r²SCAN gives Sn4InMg [C2/m, monoclinic] an atomic volume of 26.5 Å3/atom. r²SCAN predicts that WCe2N4 [I4/mmm, tetragonal] has an atomic volume of 13.7 Å3/atom. r²SCAN predicts that CuLiSe [Pnma, orthorhombic] has an electron density-of-states effective mass of 0.21 mₑ, an effective density of states for electrons at T = 300 K of 2.5e+18 cm⁻³, an energy separation to the next conduction band of 0.63 eV, an effective mass of a hole (m*_h) of 0.71 mₑ, a density-of-states mass m_d* for holes of 1.9 mₑ and a valence band effective density of states N_v at 300 K of 6.5e+19 cm⁻³. r2SCAN+rVV10 predicts that Sr2Ba2Sb2O [I4/mmm, tetragonal] has a K/μ of 1.56, a longitudinal elastic wave velocity (v_l) of 3.94 km s⁻¹, a speed of sound (transverse waves) of 2.32 km s⁻¹, an average sound speed v_avg of 2.57 km s⁻¹, a Debye temperature θ_D of 239 K and a minimum lattice thermal conductivity of 0.47 W/(m·K). r²SCAN predicts that InRh6U [P4/mmm, tetragonal] has a DOS at the Fermi level (SOC included) of 0.73 per eV per atom. r²SCAN predicts that Ag2PdCl4 [Cmce] (remark: elastically unstable) has a C44 of 9.5 GPa, a C55 of 6.2 GPa and a C66 of -5.3 GPa. r²SCAN gives Ru3Y2Ge [R-3m, rhombohedral] an optical reflectivity R at 450 nm of 53 %, an optical reflectivity R at 550 nm of 57 %, an optical reflectivity R at 633 nm of 63 % and an optical reflectivity R at 650 nm of 64 %. r2SCAN+U predicts that KMnAmWO6 [P21] has an avg. Bader vol. (K) of 16.5 Å^3, an avg. Bader vol. (Mn) of 9.8 Å^3, an avg. Bader vol. (Am) of 16.9 Å^3, an avg. Bader vol. (W) of 8.6 Å^3 and an avg. Bader vol. (O) of 12.8 Å^3. r2SCAN+rVV10 gives C10H10N5O6V [P-1, triclinic] a m_h* (20° from b*) of 3.0 mₑ, a hole effective mass at 23° from the a axis of 8.5 mₑ and a hole effective mass along a direction 16° from [1−11] of 20 mₑ. r²SCAN predicts that Sn2Rh3Zr2 [R3m, rhombohedral] has a shear modulus of 52.1 GPa, an elastic modulus (E) of 141 GPa, a Poisson's ratio σ of 0.36, a theoretical density of 9.25 g cm⁻³, a bulk modulus B of 162 GPa and a universal anisotropy of 0.68. r²SCAN gives Zn2Mg4Y [Cmmm, orthorhombic] a N_4d(E_F) of Y in states/(eV·Y atom) of 1.09 and a N_3d(E_F) of Zn in states/(eV·Zn atom) of 0.008. r2SCAN+rVV10 gives ordered Sn3AsTe1.5S0.5 [C2/m, monoclinic] an Im ε_inter at ħω = 0.5 eV of 55, an Im ε_inter at ħω = 0.75 eV of 15, an Im ε_inter at ħω = 1 eV of 11, an Im ε_inter at ħω = 1.25 eV of 25, an Im ε_inter at ħω = 1.5 eV of 51 and an Im ε_inter at ħω = 2 eV of 46. HSE06 predicts that PaBa2RbS5 [Immm, orthorhombic] has a calculated lowest direct bandgap of 2.64 eV, a calculated band gap with SOC of 2.43 eV and a calculated minimum direct band gap with spin-orbit coupling of 2.51 eV. r²SCAN predicts that MoMn2GeN [P4/mmm] has an Im ε_inter at ħω = 3 eV of 13 and an Im ε_inter at ħω = 5 eV of 11. r²SCAN gives Cu2Pt8Pd [C2/m, monoclinic] a ratio of absorption cross-section to particle volume for a small sphere suspended in water at wavelengths of 400 to 700 nm of 12 μm²/μm³ and a ratio of absorption cross-section to particle volume for a small sphere suspended in water at wavelengths of 700 to 1350 nm of 2.1 μm²/μm³. r2SCAN+rVV10 gives Eu2(C4O4)2(C2O4)·4H2O [P21/c, monoclinic] a depth of the other spin channel's band edge below the valence band maximum of 0.08 eV and a CBM offset between the two spin channels of 3.16 eV. r²SCAN gives LaAu2Ga3 [P6/mmm] an abs(C_Q) for Ga of 13.0 MHz and a highest nuclear quadrupole resonance frequency of gallium of 6.84 MHz. r²SCAN gives GaVHf [Imma, orthorhombic] a DOS at the Fermi level of 0.58 per eV per atom. r²SCAN predicts that AuAgCu [P21/m, monoclinic] has an Im ε_inter at ħω = 0.5 eV of 57, an Im ε_inter at ħω = 0.75 eV of 45, an Im ε_inter at ħω = 1 eV of 23, an Im ε_inter at ħω = 1.25 eV of 16, an Im ε_inter at ħω = 1.5 eV of 9.5 and an Im ε_inter at ħω = 2 eV of 6.6. r²SCAN predicts that Ba2SrCaRh [P4/mmm] has a shear modulus of 11.4 GPa, an elastic modulus (E) of 28.7 GPa, a Poisson's ratio σ of 0.26, a theoretical density of 3.83 g cm⁻³, a bulk modulus B of 19.8 GPa and a universal anisotropy of 0.02. r²SCAN gives Al4HfY [F-43m, cubic] an atomic volume of 18.6 Å3/atom. r²SCAN gives HfTh8S17 [C2/m, monoclinic] a hafnium electric field gradient (V_zz) of -14.2 ×10²¹ V/m², an asymmetry parameter η of the Hf EFG tensor of 0.09, an abs(C_Q) for Hf of 1154 MHz and a highest nuclear quadrupole resonance frequency of hafnium of 247 MHz. r2SCAN+U predicts that SrMn(CO3)2 [R-3] has a C–O nearest-neighbor distance of 1.29 angstrom, a Mn–O nearest-neighbor distance of 2.18 angstrom and a Sr–O nearest-neighbor distance of 2.54 angstrom. r2SCAN+rVV10 predicts that ordered ZnTe0.25Se0.75 [P-43m, cubic] has a ΔE(VB1–VB2) of 0.00 eV. r2SCAN+rVV10 shifted to the HSE06 gap predicts that TlH3S [Pmc21, orthorhombic] has a RI at 589 nm (along a) of 2.36, a real part of the refractive index for E ∥ b at 589 nm of 2.11 and a refractive index along the c axis at 589 nm of 2.27. r²SCAN gives Pd8Si2Sb [C2/m, monoclinic] a DOS at the Fermi level of 0.38 per eV per atom. r²SCAN predicts that InAg2YO4 [P-3m1, trigonal] has a shear modulus of 30.1 GPa, an elastic modulus (E) of 83.4 GPa, a Poisson's ratio σ of 0.38, a theoretical density of 6.41 g cm⁻³, a bulk modulus B of 116 GPa and a universal anisotropy of 5.9. r²SCAN gives Al7Ta8 [P42/mnm, tetragonal] a (ρλ)_max (worst transport axis) of 27.3 ×10⁻¹⁶ Ω m². r²SCAN gives Al3Pd4Zr2 [C2/m, monoclinic] an ω_p of 3.08 eV, an rms band velocity at the Fermi level of 3.61 ×10⁵ m/s, a ρλ of 20.1 ×10⁻¹⁶ Ω m², an ω_p,min of 2.86 eV, a maximum plasma frequency of 3.27 eV and a product of bulk resistivity and mean free path (ρ_0λ) along the optimal axis of 17.3 ×10⁻¹⁶ Ω m². r2SCAN+rVV10 gives C13H8ClNO3 [P-1, triclinic] an abs(C_Q) for Cl of 71.0 MHz and a highest nuclear quadrupole resonance frequency of chlorine of 35.6 MHz. r2SCAN shifted to the HSE06 gap gives RbN2H6F [C2/c, monoclinic] a photon energy at which the direct absorption coefficient reaches 1 μm⁻¹ of 6.38 eV, a calculated optical absorption onset relative to E_g of 0.26 eV, a photon energy at which the direct absorption coefficient reaches 10 μm⁻¹ of 7.74 eV, a direct-transition absorption coefficient α(589 nm) of 0.00 per μm and an ideal solar cell efficiency η (thickness L = 0.5 μm, direct absorption) of 0.0 %. HSE06 predicts that rhombohedral ScF3 [R-3c, rhombohedral] has a calculated lowest direct bandgap of 8.90 eV and a calculated band gap with SOC of 8.88 eV.